Calculated properties

Within r²SCAN+rVV10, Ti(NMe2)4 adsorbed on GaN(0001), with NH2 on three in four of the top Ga atoms and NH3 on the rest (molecularly adsorbed at 0.95 per nm²) (remark: the slab has an unscreened polarization field) is found to have a shortest nonbonded H···H distance between adsorbate and surface of 2.17 angstrom and a largest Ti-N bond length change upon adsorption of 0.025 angstrom.